Calculated properties

crystal; space group; system; observed; functional; remark; result
CrTiHfN3; P3m1; -; -; GGA-PBEsol; not the ground state; average volume per atom 9.7 A^3/atom
CaCoSb2; -; thin (101)-oriented layer, about 8 Å thick (on the ordered crystal's own axes), with Bi for the outermost Sb; -; TASK; -; net spin moment 0.43 μB per atom
Co2GaGe; Fm-3m; neutral germanium-on-cobalt antisite defect (Ge_Co), 32-atom cell, from the pure elements; -; PET-OMat-S (machine-learned potential); -; E_f 2.63 eV
Zr4Co7Ge6; Im-3m; Ga substituting for Co (6-fold site), 1 in 14; -; r²SCAN; -; energy of substitution 2.01 eV
Sn3Ge3Se5Te; P3m1; neutral germanium-on-tin antisite defect (Ge_Sn) (site 2 of 3), 36-atom cell; -; MVS; -; calculated HOMO-LUMO gap 0.195 eV
Sr5Se4Te; I4/m; -; -; MACE-MPA-0 (machine-learned potential); -; K_0 39 GPa
In8PAs6Sb; Cm; neutral As vacancy (site 4 of 6), 32-atom cell; -; HSE; -; calculated HOMO-LUMO gap 0.000 eV
BaMnS2O8; R-3; Cl substituting for O (3-fold site), 1 in 32; -; r²SCAN+rVV10; -; "calculated largest energy gap near the Fermi level 2.002 eV; calculated HOMO-LUMO gap 1.262 eV"
Ti10Zn8AlGa; I4/mmm; -; -; r²SCAN; -; formation enthalpy -0.28 eV/atom
Y2ScZr3N6; C2/m; -; -; r²SCAN; -; formation enthalpy -2.01 eV/atom
Mg2CdSe3; Cc; -; -; MACE-MPA-0+D3(BJ) (machine-learned potential); -; formation enthalpy -1.02 eV/atom
Hf3TaMn4; P4/mmm; -; -; r²SCAN; -; calculated bandgap energy 0.00 eV
Ti3MoAl2; P-3m1; -; -; r²SCAN; -; "cell parameter a 4.476 Å; cell parameter along the c axis 5.511 Å; mass density 5.097 g/cm³; mean NN distance 2.690 Å; minimum interatomic distance 2.658 Å"
AuAg14Zn; Amm2; neutral hydrogen in an interstitial position (H_i), 32-atom cell; -; HISS; -; near-Fermi-level density of states (DOS, window half-width ≈ 0.4 eV) 0.210 states/eV per atom
Rb2CaZn2Se3S; Cm; -; -; HSE; -; "mean nearest-neighbor distance d_NN(Se) 2.449 Å; mean nearest-neighbor distance d_NN(S) 2.445 Å"
TaCoNiSi3; R3m; (11-20) surface, 5.8 Å film; -; r²SCAN; -; vacuum work function 4.52 eV
Ca2Zr3O8 (100) surface; C2/m; 10.5 Å film; -; GGA-PBEsol; -; VBM depth below vacuum 4.47 eV
Ca2AgN; Cmcm; -; -; GGA-PBEsol; doubtful: it relaxed to a cell whose proportions differ from the given one's by over 8%; calculated HOMO-LUMO gap 0.000 eV
MgLaPd; P-62m; neutral lanthanum-on-magnesium antisite defect (La_Mg), 27-atom cell; -; TM; -; near-Fermi-level density of states (DOS, window half-width ≈ 0.4 eV) 0.778 states/eV per atom
MgZr4Cu; P4/mmm; Al substituting for Mg, 1 in 4; -; HSE; -; near-Fermi-level density of states (DOS, window half-width ≈ 0.4 eV) 0.673 states/eV per atom
ScHfIr2 (110) surface; P4/mmm; 6.6 Å film; -; PET-MAD-S 1.6 (machine-learned potential); -; surface energy 2.01 J/m^2
NaBeAs; P6_3/mmc; neutral native arsenic interstitial (As_i), 54-atom cell, from the pure elements; -; r²SCAN+D3(BJ); doubtful: it includes the strain energy of another functional's geometry; E_f 1.64 eV
RhCo2Ni (110) surface; P4mm; 5.4 Å film; -; GGA-PBEsol; -; "near-Fermi-level density of states (DOS, window half-width ≈ 0.2 eV) 1.679 states/eV per atom; spin polarisation of the electronic states near the Fermi level -49.58 %; maximum spin magnetic moment on a single atom 1.920 μ_B"
Pb4CdS5 (100) surface; I4/m; 9.2 Å film; -; GGA-PBEsol; -; surface energy 0.39 J/m^2
Ca6TiO8; Fm-3m; -; -; DFT-LDA; doubtful: it includes the strain energy of another functional's geometry; formation enthalpy -3.36 eV/atom
Ag2GeS3; Cmc21; Re substituting for Ge, 25% Re; -; GGA-PBEsol; -; calculated HOMO-LUMO gap 0.000 eV
A15 molybdenum (001) surface; -; 3.1 Å film; -; r²SCAN; -; "mean NN distance 2.372 Å; distance between the top and bottom atomic planes of the slab 2.200 Å; minimum interatomic distance 2.201 Å"
Li2Ba2ZrS5; C2/m; nickel incorporated on the lithium sublattice (Ni_Li), 1 in 6; -; DD-r²SCANH; -; "calculated largest energy gap near the Fermi level 1.624 eV; calculated HOMO-LUMO gap 1.624 eV; total magnetization of the cell 1 μ_B; maximum spin magnetic moment on a single atom 0.993 μ_B"
Ga2PSb (010) surface; Cm; 6.1 Å film; -; r²SCAN; -; VBM depth below vacuum 5.21 eV
LaRh2CoGa4; R-3m; neutral gallium-on-lanthanum antisite defect (Ga_La), 32-atom cell, from the pure elements; -; r²SCAN+SOC; doubtful: it includes the strain energy of another functional's geometry; E_f 3.57 eV
SnO; P212121; (010) surface, 8.2 Å film; SnO (P4/nmm): electron affinity = 3.8 eV (printed film about 4 nm thick, UPS); r²SCAN+D3(BJ)-ATM; -; conduction band minimum below the vacuum level 3.57 eV
Sr2TiPd3As4; P-4m2; neutral titanium-on-palladium antisite defect (Ti_Pd) (5-fold site), 40-atom cell, from the pure elements; -; vdW-DF3-opt2; doubtful: it includes the strain energy of another functional's geometry; E_f 0.76 eV